First-principles data

- 4H-silicon carbide, defect pair of a Mg dopant on a Si site and a Si-on-C antisite, 4H polytype, charge +3, spin 1/2, on the quasi-cubic site of C and the quasi-cubic site of Si, about Cs symmetry, nucleus: C with 4 Si at 1.91 to 1.93 Å and 1 Mg at 2.52 Å, 1.91 Å from the atom with the most spin, mean of 2 alike: DD-PBE0 on HSE06 geometries isotropic ¹³C hyperfine coupling constant 16.8 MHz, b(¹³C) (where A∥ = a + 2b) 3.34 MHz, spin density integrated over the atom's Voronoi cell 0.033 electrons